r²SCAN+rVV10 gives Fr2SnAs2S6 (P-3m1) an electron occupation of the 3p subshell per sulfur atom of 4.7 and an occupied S 3p band center relative to the valence band maximum of -2.34 eV. r²SCAN+rVV10 gives C12H11NO2S2 (P-1) an electron occupation of the 2p subshell per nitrogen atom of 3.6, an occupied N 2p band center relative to the valence band maximum of -3.75 eV, an electron occupation of the 3p subshell per sulfur atom of 3.7 and an occupied S 3p band center relative to the valence band maximum of -3.67 eV. r²SCAN predicts that Mg4AgGa2 (Cmmm) has an electron occupation of the 4d subshell per silver atom of 9.8, an occupied Ag 4d band centre relative to E_F of -5.56 eV, an electron occupation of the 4s subshell per gallium atom of 1.7, an occupied Ga 4s band centre relative to E_F of -6.34 eV, an electron occupation of the 4p subshell per gallium atom of 3.3 and an occupied Ga 4p band centre relative to E_F of -2.68 eV. r²SCAN+rVV10 predicts that C2H8Li2N10O3 (P-1) has an electron occupation of the 1s subshell per hydrogen atom of 0.4 and an occupied H 1s band center relative to the valence band maximum of -7.61 eV. r²SCAN gives LiLuCuAl (F-43m) an electron occupation of the 5d subshell per lutetium atom of 2.6, an occupied Lu 5d band centre relative to E_F of -2.12 eV, an electron occupation of the 4f subshell per lutetium atom of 14, an occupied Lu 4f band centre relative to E_F of -4.73 eV, an electron occupation of the 3d subshell per copper atom of 9.6 and an occupied Cu 3d band centre relative to E_F of -3.44 eV. r²SCAN+rVV10 gives CsLa2CuTeS3 (Cmcm) an electron occupation of the 5p subshell per cesium atom of 6.0, an occupied Cs 5p band center relative to the valence band maximum of -8.04 eV, an electron occupation of the 5d subshell per lanthanum atom of 1.9, an electron occupation of the 4f subshell per lanthanum atom of 0.2, an occupied La 4f band center relative to the valence band maximum of -1.45 eV and an electron occupation of the 3d subshell per copper atom of 9.7. r²SCAN+U predicts that CuCoMnO4 (P4122) has an electron occupation of the 2p subshell per oxygen atom of 5.0 and an occupied O 2p band center relative to the valence band maximum of -4.91 eV. r²SCAN predicts that HoB6 (holmium hexaboride) (Pm-3m) has an electron occupation of the 5d subshell per holmium atom of 1.6, an occupied Ho 5d band centre relative to E_F of -4.80 eV, an electron occupation of the 2p subshell per boron atom of 2.5 and an occupied B 2p band centre relative to E_F of -6.34 eV. r²SCAN predicts that MnCu4Zn15 (P4/mmm) has an electron occupation of the 3d subshell per manganese atom of 5.9, an occupied Mn 3d band centre relative to E_F of -2.71 eV, an electron occupation of the 3d subshell per copper atom of 9.8, an occupied Cu 3d band centre relative to E_F of -3.65 eV, an electron occupation of the 3d subshell per zinc atom of 10 and an occupied Zn 3d band centre relative to E_F of -7.97 eV. r²SCAN gives Ce2Pd3Ge5 (Ibam) an electron occupation of the 5d subshell per cerium atom of 2.2, an occupied Ce 5d band centre relative to E_F of -2.83 eV, an electron occupation of the 4f subshell per cerium atom of 1.2, an occupied Ce 4f band centre relative to E_F of -0.46 eV, an electron occupation of the 4d subshell per palladium atom of 9.2 and an occupied Pd 4d band centre relative to E_F of -3.94 eV. r²SCAN predicts that Na2TlHgF8 (P-1) has an electron occupation of the 2p subshell per fluorine atom of 5.6 and an occupied F 2p band center relative to the valence band maximum of -1.93 eV. r²SCAN gives CaCrCuAs2 (I-4m2) an electron occupation of the 4p subshell per arsenic atom of 4.2 and an occupied As 4p band centre relative to E_F of -3.43 eV. r²SCAN predicts that K3LaSi2O7 (P63/mmc) has an electron occupation of the 3p subshell per potassium atom of 6.0, an occupied K 3p band center relative to the valence band maximum of -12.25 eV, an electron occupation of the 5d subshell per lanthanum atom of 1.2, an occupied La 5d band center relative to the valence band maximum of -2.57 eV, an electron occupation of the 4f subshell per lanthanum atom of 0.2 and an occupied La 4f band center relative to the valence band maximum of -1.64 eV. r²SCAN gives Co2Ni5Cu2 (C2/m) an electron occupation of the 3d subshell per cobalt atom of 7.7, an occupied Co 3d band centre relative to E_F of -3.01 eV, an electron occupation of the 3d subshell per nickel atom of 8.8, an occupied Ni 3d band centre relative to E_F of -2.17 eV, an electron occupation of the 3d subshell per copper atom of 9.7 and an occupied Cu 3d band centre relative to E_F of -3.10 eV. r²SCAN predicts that Zr4SiC2Sb (P-6m2) has an electron occupation of the 4d subshell per zirconium atom of 3.0, an electron occupation of the 3p subshell per silicon atom of 2.8, an occupied Si 3p band centre relative to E_F of -2.56 eV, an electron occupation of the 2p subshell per carbon atom of 3.3, an occupied C 2p band centre relative to E_F of -3.32 eV and an electron occupation of the 5s subshell per antimony atom of 1.6. r²SCAN gives Zn2Sn2As3N (C2) an electron occupation of the 3d subshell per zinc atom of 10, an occupied Zn 3d band centre relative to E_F of -6.89 eV, an electron occupation of the 5s subshell per tin atom of 1.3, an occupied Sn 5s band centre relative to E_F of -8.07 eV, an electron occupation of the 5p subshell per tin atom of 1.9 and an occupied Sn 5p band centre relative to E_F of -4.29 eV.